Calculated properties

Within r2SCAN, TaRb2FrO4 in #121 (-1% equibiaxial strain in (001)) is found to have a strain energy per atom of 0.627 meV/atom and a mean in-plane normal stress in the tension-positive convention of -0.406 GPa.
Within r2SCAN, Ga5N2As2Sb in #160 (+2% equibiaxial strain in (0001)) is found to have a strain energy per atom of 7.789 meV/atom and a mean in-plane normal stress in the tension-positive convention of 3.179 GPa.
Within PBEsol+D3, SrSnO3 in Cmcm (-0.8% uniaxial strain along [100]) is found to have a strain energy per atom of 0.814 meV/atom and a longitudinal stress in uniaxial tension (+) or compression (−) of -2.357 GPa.
Si2Ge3C in #44 (+1.5% shear, axes [010] and [100]) was studied in HSEsol, where its strain energy per atom equals 0.707 meV/atom and its shear component of the stress tensor equals 0.862 GPa.
Within PBEsol, Ga4In2NP4As in #1 (-1% equibiaxial strain in (100)) is found to have a strain energy per atom of 1.906 meV/atom and a mean in-plane normal stress in the tension-positive convention of -1.516 GPa.
In4P3As in #156 (uniaxially strained by +2.4% along [0001]) was studied in PET-MAD-S 1.6 (machine-learned potential), where its strain energy per atom equals 4.970 meV/atom and its longitudinal stress in uniaxial tension (+) or compression (−) equals 2.551 GPa.
MnAlSn in Pnma (-0.8% biaxial strain in the (001) plane) was studied in r2SCAN, where its strain energy per atom equals 1.102 meV/atom and its mean in-plane normal stress in the tension-positive convention equals -1.462 GPa.
Al2O3 in R3m (+1.5% biaxial strain in the (0001) plane) was studied in BLYP+D3(BJ), where its strain energy per atom equals 6.711 meV/atom and its mean in-plane normal stress in the tension-positive convention equals 7.480 GPa.
AlV3 in #123 (-1.6% equibiaxial strain in (100)) was studied in MACE-MPA-0 (machine-learned potential), where its strain energy per atom equals 3.884 meV/atom and its mean in-plane normal stress in the tension-positive convention equals -2.844 GPa.
Within WC, Li2TlAsI6 in R-3 (+2% uniaxial strain along [0001]) is found to have a strain energy per atom of 0.555 meV/atom and a longitudinal stress in uniaxial tension (+) or compression (−) of 0.261 GPa.
Within r²SCAN+SOC, strontium hexafluorogermanate in #225 (+2.4% equibiaxial strain in (111)) is found to have a strain energy per atom of 2.277 meV/atom and a mean in-plane normal stress in the tension-positive convention of 0.831 GPa.
Within r2SCAN, infinite-layer NiLaO2 (-2.4% equibiaxial strain in (001)) (remark: doubtful) is found to have a strain energy per atom of 18.53 meV/atom and a mean in-plane normal stress in the tension-positive convention of -9.703 GPa.